In₃AuLa₄ (P4/mmm, tetragonal) / DFT (r2SCAN) / position of the reflectivity dip 740 nm / reflectance at the dip minimum 57 %
Li2SrSnBr6 (C2/c), 119Sn Mössbauer spectrum / r2SCAN+rVV10 / δ(Sn) relative to CaSnO₃ or SnO₂ 4.15 mm/s / quadrupole splitting (QS) at the Sn site -0.17 mm/s / principal EFG component Vzz at the Sn site 1.91 ×10²¹ V/m² / Sn-site field-gradient asymmetry parameter 0.78
SnK₂SbH (P2₁/m, monoclinic) / hybrid DFT (HSE06) / calculated Eg (direct) 0.95 eV / calculated band gap including spin-orbit coupling 0.91 eV / calculated Eg^dir (with SOC) 0.91 eV
CuY₂Ge₄O₁₂ (P1̄, triclinic) / DFT (r2SCAN) / 44 component of the elastic stiffness tensor in Voigt notation 44.3 GPa / 55 component of the elastic stiffness tensor in Voigt notation 55.5 GPa / 66 component of the elastic stiffness tensor in Voigt notation 47.9 GPa / 14 component of the elastic stiffness tensor in Voigt notation -10.2 GPa / 15 component of the elastic stiffness tensor in Voigt notation -2.4 GPa / 16 component of the elastic stiffness tensor in Voigt notation -13.4 GPa
ThLi₈Se₆ (R3̄, rhombohedral) / DFT (r2SCAN) / splitting of the top two valence bands 0.00 eV
C₁₄H₁₀IN (Cc, monoclinic) / r2SCAN+rVV10 / me* 6.90 m_0
AlNi₂Ba₂ (C2/c, monoclinic) / DFT (r2SCAN) / Ba-5d N(EF) per eV per Ba atom 0.40 / Ni-3d N(EF) per eV per Ni atom 0.48 / Al-3p N(EF) per eV per Al atom 0.58
Pm₂LiRbSe₄ (Cmcm, orthorhombic) / r2SCAN+rVV10 / electron effective mass mn* (density of states) 0.68 m_0 / effective density of states at the conduction band edge at 300 K 1.4e+19 per cm³ / energy offset of the second conduction band from the first 0.00 eV / mh* 1.1 m_0 / hole density-of-states effective mass 2.1 m_0 / NV (300 K) 7.5e+19 per cm³
SnCa₃Te₄ (Cmmm, orthorhombic) / hybrid DFT (HSE06) / calculated energy gap 2.3 eV
Ga₄Mg₂Ca₃ (C2/m, monoclinic) / DFT (r2SCAN) / ε2^inter(0.5 eV) 49 / ε2^inter(0.75 eV) 34 / ε2^inter(1 eV) 30 / ε2^inter(1.25 eV) 26 / ε2^inter(1.5 eV) 22 / ε2^inter(2 eV) 21
PtLaBaTe₃ (Cmcm, orthorhombic) / r2SCAN+rVV10 / lightness (L*) 63 / a* -4 / b* coordinate in CIELAB colour space -9 / chroma C* 10
Sc6Ni5Rh (Cmmm) / DFT (r2SCAN) / reflectivity at 450 nm 36 % / reflectivity at 550 nm 33 % / reflectivity at 633 nm 42 % / reflectivity at 650 nm 45 %
GaBiCl₄ (C2/c, monoclinic) / r2SCAN+rVV10 / Ga 4s electron count per atom (filled states) 2.0 / occupied Ga 4s band centre relative to the VBM -2.40 eV / Ga 4p electron count per atom (filled states) 0.8 / Bi 6s electron count per atom (filled states) 2.0 / occupied Bi 6s band centre relative to the VBM -9.48 eV / Bi 6p electron count per atom (filled states) 1.8
ZrBeHg (Cmcm) / DFT (r2SCAN) / ε2^inter(3 eV) 12 / ε2^inter(5 eV) 7.3
MnPd3In2 (Cmmm) / DFT (r2SCAN) / maximum spin moment within an atomic sphere 4.23 μ_B
Fe₁₁MoLa (Imm2, orthorhombic) / DFT (r2SCAN) / product of resistivity and electron mean free path along the least favourable axis 30.2 ×10⁻¹⁶ Ω m² / current spin polarization 21 %